Calculated properties

We ran DFT-PBEsol on AuIn2Sn (space group R-3m) and found that its ρ is 8.89 g/cm³, its E_compound − E_competing phases is 57 meV/atom and its total DOS at the Fermi energy is 0.36 per eV per atom.

We ran r2SCAN+U on CuZnO2 (space group Pna21, no. 33) and found that its altermagnetic (AM) stabilisation energy ΔE = min(E_non-AM) − min(EAM) is -0.1 meV per magnetic atom.